Calculated properties

At the DFT (PBEsol) level, antipolar orthorhombic (Pbca) ZrO2 with La on 6.25% of the cation sites and H on 3.12% of the anion sites (stress-free, one quasi-random Zr30La2O62H2 cell) (remark: not checked against measurements) shows an energy relative to the polar orthorhombic Pca2_1 phase of -5.0 meV per formula unit.
According to r2SCAN meta-GGA, the complex formed by a Ti-on-Hf substitution and interstitial N (Ti<sub>Hf</sub>–N<sub>i</sub>) in monoclinic hafnium(IV) oxide (net spin moment: 0 μB for charge +1, 1 μB for charge 0, metastable defect configuration for charge 0) (remark: one charge is never the lowest (negative U); this method missed its lab check) has a (+/0) thermodynamic transition level above the valence band edge of 3.11 eV and a (+/0) thermodynamic transition level below the conduction band edge of 1.47 eV.
According to r2SCAN+rVV10, a C atom (bonded to 3 H and C) of intact adsorbed butanal on hydroxylated anatase TiO2(001), with 4.7 terminal OH per nm² (coverage 0.78 per nm²) (remark: the real surface's full reconstruction is left out; at best metastable, as a reacted form is lower; a bond of the surface opens) has a C–H bond length of 1.09 angstrom, an interatomic distance between bonded C atoms of 1.52 angstrom and a height along the surface normal, measured from the adsorbate-free slab's topmost heavy atom of 2.6 angstrom.
At the r2SCAN molecular dynamics level, a PKA on the O sublattice of disilicon dinitride oxide (Si<sub>2</sub>N<sub>2</sub>O) (sinoite, lattice axes ordered c < b < a, site with 2 bonds to Si, 200-atom cell, 0 K, primary knock-on directed roughly 3° off [001], 79° from the nearest bond direction, line passing 0.2 Å from the O atom 4.8 Å ahead) shows a peak displacement of the struck atom (11.9 eV recoil) of 1.93 angstrom, a peak displacement of the struck atom (14.3 eV recoil) of 2.26 angstrom and a peak displacement of the struck atom (15.7 eV recoil) of 2.76 angstrom.
At the r2SCAN meta-GGA level, a Ga atom (bonded to 5 O at 1.84 to 2.04 Å) in a-In-Ga-O (cation ratio In:Ga = 1:1) (quenched sample no. 7, free of defects) (remark: such values missed their lab check; a learned potential made the glass) shows a C_Q(⁷¹Ga) of 7.4 MHz and a quadrupolar asymmetry parameter η<sub>Q</sub> of 0.11.
According to r2SCAN with HSE06 band edges + a polaron self-interaction correction, Ca on Al's site in MgAl2O4 spinel (Fd-3m) (remark: such peaks were too low in GaN; this method missed its lab check on levels) has a peak emission energy E<sub>em</sub> for electron capture at charge 0 (if radiative) of 4.37 eV.
At the HSE06 hybrid DFT level, interstitial F (F<sub>i</sub>) in Al<sub>4</sub>Sb<sub>3</sub>As (P-43m) (ordered alloy) (remark: a lower state may be missing; spin-orbit coupling matters here, and is left out; this method missed its lab check) shows a (+/-) thermodynamic transition level above the valence band edge of 0.19 eV and a (+/-) thermodynamic transition level below the conduction band edge of 1.24 eV.
According to PBE0-D3(BJ) on r2SCAN+rVV10 geometries, one H2 molecule in amorphous Zr2Al2O7 (remark: not checked against measurements; a learned potential made the glass; for the intact gas, which may also react with the glass) has a solution energy at the most stable site (relative to the free gas, negative if bound, median of 5 cells) of 0.05 eV.
According to DD-RSH-CAM, a P-on-O substitution (P<sub>O</sub>) in alpha-niobium(IV) oxide (I4<sub>1</sub>/a) (16f Wyckoff site, 3 Nb neighbours, mean distance 2.04 Å) (remark: a charge may not be stable; this method missed its lab check) has a (+/0) thermodynamic transition level above the valence band edge of 0.99 eV, a (+/0) thermodynamic transition level below the conduction band edge of 0.54 eV, a (0/-) thermodynamic transition level above the valence band edge of 1.15 eV and a (0/-) thermodynamic transition level below the conduction band edge of 0.38 eV.
According to DFT (PBEsol), the band of the C-C stretch of CH bonded to two C and Pt (mixed with the bend of CH bonded to two C and Pt; antisymmetric deformation of CH3 bonded to Pt; the highest in wavenumber of 4 such; one mode per cell) at the reacting site after the step Pt(MeCp)Me3 → C9H15Pt* + H* (Pt(MeCp)Me3 dissociates at a C-H bond of the ring's methyl) on p(2×2)-O on Ru(0001) at a quarter monolayer in hcp hollows (computational cell 1.0 nm² in area) (remark: not checked against measurements; the product may have lower forms) has a surface-normal component of the infrared intensity per cell of 0.1 km/mol.
At the RPBE//rev-vdW-DF2 level, atomic Cl adsorbed on Ni-terminated δ-Ni2Si(100) (axes b < a < c) precovered with 5.7 Cl per nm² (slab area 1.05 × 10⁻¹⁴ cm² per cell) (remark: the same calculation in rev-vdW-DF2 missed its lab check on clean surfaces) shows an adsorbate binding energy (negative = attractive) of -2.62 eV and a shift in adsorption energy vs. the clean surface (positive if weaker) of 0.46 eV.
At the HSE06 hybrid DFT level, an O vacancy near the interface of amorphous SiO2 on β-Ga2O3(-201) (0.9 Å into the β-Ga2O3 from interface 2, at a site bonded to 3 Ga) (remark: one site in one model) shows a total spin magnetisation in charge state 0 of 0.00 μB and a d(Ga–Ga), shortest across the vacancy in the 0 charge state of 2.61 angstrom.
According to r2SCAN meta-GGA, the recoil ejection of F from the surface of MgO(100), initially bare, with O swapped for 2 F at 0.7 nm⁻² (momentum imparted along the outward normal to the topmost atom, F, held to the surface by 2 F-Mg bonds, 1.41 nm² surface cell at 0 K) (remark: not checked against measurements) has a ΔE for removal of neutral F to infinity (all atoms frozen) of 6.91 eV.
According to HSE06 on r2SCAN geometries, a Zn atom (bonded to 4 O at 1.90 to 2.06 Å) in a-InGaZnO (In:Ga:Zn = 2:1:3) (quenched sample no. 4, free of defects) (remark: such values missed their lab check; a learned potential made the glass) has a ⁶⁷Zn NMR quadrupolar coupling parameter C_Q of 11.7 MHz.
At the DD-r2SCAN level, the complex formed by an Y-on-Al substitution and a Zn-on-Al substitution (Y<sub>Al</sub>–Zn<sub>Al</sub>) in w-aluminium nitride (most stable geometry for each charge state) (remark: its two charges lie on unlike sites or axes; not checked against measurements) shows a (+/0) thermodynamic transition level above the valence band edge of 0.65 eV, a pressure derivative of the (+1/0) level position above the valence-band maximum of -6 meV/GPa and a pressure coefficient of E<sub>C</sub> − ε(+1/0) of 49 meV/GPa.
At the binary-encounter-Bethe (BEB) theory on Hartree-Fock orbitals with an ωB97M-V threshold level, gaseous PtF (name: platinum monofluoride) (remark: not checked against measurements; its ionization threshold is unsure) shows a Maxwellian electron-impact ionization rate coefficient at T<sub>e</sub> = 2 eV of 1.8e-16 m³/s.
At the r2SCAN meta-GGA level, interstitial C in C (Fd-3m) (net spin 0 μB at charge 0 and 1 μB at charge -1) (remark: the spin is unsure; may be a broken-symmetry spin state) shows a generalized coordinate change ΔQ, charge states 0/-1 of 0.23 amu^½ Å and a maximum ionic displacement between the 0 and -1 charge states of 0.02 angstrom.
According to DFT-LDA, perovskite CaTiO<sub>3</sub>:Zn,La (1 Zn_Ti + 2 La_Ca per 8 f.u.) (most favorable arrangement found, cell and ions relaxed, space group P1, referred to pseudo-cubic axes a ≤ b ≤ c) (remark: the same calculation in r2SCAN+rVV10 missed its lab check; the perovskite cell's tilts and polarity may come from its cation order; the cell is polar, so this may be a frozen ferroelectric's response) has a frequency of the a-polarised soft phonon of 104 cm⁻¹, a soft-mode frequency ω<sub>s</sub> in the b direction of 138 cm⁻¹, a soft phonon frequency for polarization along c of 82 cm⁻¹, a soft-mode dielectric strength normalised to the sum over all polar phonons (E ∥ a) of 0.24, a b-axis soft-mode contribution normalized to the b-axis ionic dielectric constant of 0.19 and a relative weight of the soft mode in the phonon part of the permittivity (E ∥ c) of 0.34.
At the RPBE on rescaled r2SCAN geometries level, nitrogen trapped by the carbon vacancy in ditantalum carbide (Ta<sub>2</sub>C) (P-3m1) (N coordination: 6 Ta, incl. E<sub>f</sub>(V_C) vs. elemental C, N source: NH<sub>3</sub>, H<sub>2</sub> released) (remark: not checked against measurements) shows a solution energy E<sub>sol</sub> excluding zero-point energy of 0.46 eV and an E<sub>sol</sub> incl. r2SCAN ZPE of 0.05 eV.
At the HSE06-D3(BJ)//r2SCAN+rVV10 level, the etch step (*Ge)2GeCl2 + Cl(g) → (*Ge)GeCl3 + *Ge• (Cl• breaking the Ge-Ge back bond; once the site has reacted with 1 HCl) on Ge(111) with one H on each top Ge atom (periodic surface cell, 1.25 nm² in area) (remark: this method missed its lab check on barriers; a barrierless path may exist; its electronic state is in doubt; semilocal DFT tends to lower or remove radicals' barriers) shows a barrier height measured from the initial state of the reaction path of -0.04 eV, a reverse reaction barrier of 0.11 eV and an E<sub>a</sub>,overall (largest rise from any state to a later one) of 0.00 eV.
At the HSE06 hybrid DFT level, interstitial Fe (Fe<sub>i</sub>) in cubic dysprosium sesquioxide (Δμ<sub>i</sub> = 0 for all elements, relative to the elemental phases) (remark: a lower state may be missing; a hybrid suits this metal reservoir poorly; the guest's 4f shell is frozen; not checked against measurements) shows a ΔE<sub>f</sub>(q = -1) with the Fermi energy at the VBM of 9.64 eV.
At the HSE06 on r2SCAN geometries level, an O atom (bonded to 2 Ga and 2 Zn; 3.78 Å from the defect) at interstitial H (charge +1; as a hydroxyl; nearest metals Zn at 2.5 Å, Ga at 2.5 Å, Ga at 2.5 Å, Ga at 2.6 Å and Zn at 2.8 Å) in a-Ga-Zn-O (cation ratio Ga:Zn = 1:1) (remark: such values missed their lab check; a learned potential made the glass; includes a lasting rearrangement of the glass) shows a ¹⁷O quadrupole coupling C_Q (eQV_zz/h) of 2.34 MHz.
At the r2SCAN meta-GGA level, an O atom (bonded to 1 In and 2 Ga; 2.84 Å from the defect) at an O vacancy with one H 2.7 Å away (charge -1; as H on metal; the missing O was bonded to 1 In and 2 Ga; the metals nearest to the vacant site are Ga at 0.8 Å, In at 2.3 Å, Ga at 2.8 Å, Ga at 3.2 Å and Ga at 3.5 Å) in a-In-Ga-O (cation ratio In:Ga = 1:2) (remark: such values missed their lab check; a learned potential made the glass; metals trap two of the electrons, and in HSE06 such forms are almost never as stable as charge +1) shows a ¹⁷O quadrupole coupling C_Q (eQV_zz/h) of 5.11 MHz and a quadrupolar asymmetry parameter η<sub>Q</sub> of 0.15.
According to optB86b-vdW, a bilayer of boron phosphide on WSSe (Se-W-S from the bottom) sliding from AbA Bc to AbA Ca stacking (stacking listed bottom to top, anions in uppercase, layers strained to a common in-plane lattice constant) (remark: not checked against measurements; only one of the two stackings is stable, so it can't switch) has a change in the electrostatic potential step (top vacuum minus bottom vacuum) of -10.5 mV and a switchable 2D polarization (half the absolute change in out-of-plane dipole moment per unit area) of 0.046 pC/m.